Q: What does optB88-vdW//rev-vdW-DF2 give for the surface reaction Cu(acac)2(ads) + O(ads) → Cu(CH3C(O)CHC(CH2)O)(acac)(ads) + OH(ads) on Cu(111) (acac: acetylacetonate) (remark: this method puts whole depositions too far uphill)?
A: The reaction energy (each species adsorbed separately) is -0.31 eV.

Q: What does PW6B95-D3(BJ)//ωB97X-D3(BJ) give for an intermediate minimum on the potential energy surface for the gas-phase ligand exchange Nb(CH3O)5 + Al(CH3)3 → Nb(CH3O)4(CH3) + Al(CH3O)(CH3)2 (singlet spin state, old bonds retained alongside the new) (remark: not checked against measurements)?
A: The enthalpy at 298 K relative to the separated reactants is -122.8 kJ/mol.

Q: What does LAK on r2SCAN geometries give for an O atom (bonded to 3 In and 1 Zn; to 3 In without the defect; 3.97 Å from the defect) at interstitial H (charge +1; as a hydroxyl; nearest metals Ga at 2.4 Å, Zn at 2.4 Å, Zn at 2.5 Å, Zn at 2.8 Å and Ga at 2.9 Å) in a-InGaZnO4 (remark: such values missed their lab check; a learned potential made the glass)?
A: The quadrupole coupling C_Q of ¹⁷O is 2.88 MHz.

Task: estimate the CCSD(T)//ωB97X-D3(BJ) result for the gas-phase dissociative ionization e⁻ + AlMeCl → AlMe + Cl⁺ + 2 e⁻ (remark: not checked against measurements).
Answer: thermochemical threshold energy at 0 K 16.45 eV

Task: estimate the HSE06 result for a vacancy on the Si sublattice adjacent to a substitutional F impurity at the O site in sinoite (Si2N2O) (lowest-energy configuration for each charge state) (remark: the supercell may bias an open shell's anisotropy; not checked against measurements).
Answer: slope of the formation energy with tensile biaxial strain in the (001) plane (charge -1, Fermi level at the valence band top) -93 meV/% and slope of the formation energy with tensile strain under uniaxial stress along [100] (charge -1, Fermi level at the valence band top) -72 meV/%

Q: What does B2GP-PLYP-D3(BJ)//ωB97X-D3(BJ) give for gaseous BHI2 (name: diiodoborane)?
A: The vertical ionization energy is 9.49 eV.

Q: What does scalar-relativistic MP2 give for the Ni–Ni pair (neutral atoms, isolated) (lowest electronic state found, unrestricted calculation) (remark: unlike r2SCAN's)?
A: The net number of unpaired spins (0.3 Å apart) is 2, the net number of unpaired spins (1.1 Å apart) is 0.00, the net number of unpaired spins (1.3 Å apart) is 0.00, the net number of unpaired spins (1.4 Å apart) is 0.00, the net number of unpaired spins (1.5 Å apart) is 0.00 and the net number of unpaired spins (2 Å apart) is 0.00.

Q: What does optB88-vdW//rev-vdW-DF2 give for SiH4 adsorbed on the Rh(111) surface precovered with 4.0 × 10^14 Cl atoms/cm² (supercell area of 1.01 nm²) (remark: the same calculation in rev-vdW-DF2 missed its lab check on clean surfaces; an adsorbed state may be short-lived; it may split as it lands)?
A: The adsorption energy (negative if bound) is -0.53 eV.

Task: estimate the ωB97M-V//ωB97X-D3(BJ) result for gaseous BCl2(NH3) (name: amminedichloroboron) (remark: not checked against measurements).
Answer: vertical ionization energy 6.67 eV, adiabatic ionization energy 5.44 eV, adiabatic electron affinity (the anion is in loosely held pieces) 0.59 eV and anion vertical detachment energy (the anion is in loosely held pieces) 2.46 eV

Q: What does rev-vdW-DF2 give for substitutional Cu at the Ni site 4.2 Å below the Al/Ni-terminated NiAl(110) surface?
A: The height of Cu above the clean surface's top atoms is -4.15 Å, the displacement of Cu from the lattice site is 0.01 Å, the distance from Cu to the nearest Al is 2.52 Å, the distance from Cu to the nearest Ni is 2.85 Å, the Bader charge of Cu is -1.28 e and the largest displacement of a host atom is 0.05 Å.

Q: What does HSE06 give for Au on Si's site next to Sb on Si's site in diamond cubic Si [Fd-3m] (net spin 1 μB at charge +1 and 2 μB at charge 0) (remark: the spin is unsure)?
A: The mass-weighted displacement ΔQ between the charge states (+1/0) is 1.93 amu^½ Å and the largest displacement of an atom between the charge states (+1/0) is 0.12 Å.

Task: estimate the PBE0-D3(BJ)//ωB97X-D3(BJ) result for the gas-phase addition reaction of MoO2Br2 with H2 giving MoH(O)(OH)Br2 (remark: not checked against measurements).
Answer: activation enthalpy at 298 K (from separated reactants, singlet path) 162.0 kJ/mol